{"compound": "pristine CoSi2(111) terminated by a complete Si–Co–Si triple layer", "system": "surface Si atom (bonded to 3 Co and 3 Si, and to O of the adsorbate; 0.1 Å below the adsorbate-free surface's top heavy atom) beside intact adsorbed acetic acid, 0.91 nm⁻² coverage", "method": "r2SCAN on r2SCAN+rVV10 geometries", "remark": "at best metastable, as a reacted form is lower", "Bader charge of Si (ground state) [e]": 0.95, "Bader charge of Si (with the core hole, counting its charge) [e]": 0.14}
{"compound": "pristine (0001) facet of β-phase Si3N4", "system": "surface Si atom (bonded to 3 N, and to P of the adsorbate; 0.3 Å below the adsorbate-free surface's top heavy atom) beside intact adsorbed PH3, 0.67 nm⁻² coverage", "method": "r2SCAN on r2SCAN+rVV10 geometries", "remark": "the surface is metastable, as it has a lower form; at best metastable, as a reacted form is lower", "Bader charge of Si (ground state) [e]": 2.93, "Bader charge of Si (with the core hole, counting its charge) [e]": 2.52}
{"compound": "bare Si(100) in the p(2×2) buckled-dimer reconstruction", "system": "surface Si atom (bonded to 3 Si, and to C of the adsorbate; 0.3 Å below the adsorbate-free surface's top heavy atom) beside reacted BMe3 (split into C2H6B (on Si) and CH3 (on Si)), 0.85 nm⁻² coverage", "method": "r2SCAN on r2SCAN+rVV10 geometries", "remark": "other products may be lower", "Bader charge of Si (ground state) [e]": 0.77, "Bader charge of Si (with the core hole, counting its charge) [e]": -0.63}
{"compound": "α-quartz SiO2", "space_group": "No. 154", "system": "(C_Si–H_i) defect complex, q = +1", "method": "r2SCAN", "Bader charge of Si (one atom 3.1 Å from the defect's centre) [e]": 3.24, "Bader charge of O (one atom 3.1 Å from the defect's centre) [e]": -1.61, "Bader charge of O (one atom 3.2 Å from the defect's centre) [e]": -1.62, "Bader charge of O (one atom 3.5 Å from the defect's centre) [e]": -1.62, "Bader charge of Si (one atom 3.6 Å from the defect's centre) [e]": 3.23, "Bader charge of O (mean over 2 atoms 3.7 Å from the defect's centre) [e]": -1.62}
{"compound": "4H-SiC", "system": "Cl_C center, 4H phase, q = +3, C lattice site with 4 C–Si distances of 1.89 Å", "method": "r2SCAN", "Bader charge of Si (mean over 3 atoms 2.3 Å from the defect's centre) [e]": 2.70, "Bader charge of Si (one atom 2.4 Å from the defect's centre) [e]": 2.71, "Bader charge of C (mean over 9 atoms 3.1 Å from the defect's centre) [e]": -2.73, "Bader charge of C (mean over 3 atoms 3.2 Å from the defect's centre) [e]": -2.72, "Bader charge of Si (one atom 3.2 Å from the defect's centre) [e]": 2.74}
{"compound": "bare RuAl(110)", "system": "Si atom (bonded to 2 H and 2 N, and to 2 Ru of the surface) of intact adsorbed SiH2(NMe2)2, coverage 1.00 per nm²", "method": "r2SCAN on r2SCAN+rVV10 geometries", "remark": "at best metastable, as a reacted form is lower", "Bader charge of Si (ground state) [e]": 2.26, "Bader charge of Si (with the core hole, counting its charge) [e]": 1.52, "adsorbate's gain of Bader electrons with the core hole (which overstates the charge transfer)": 0.90}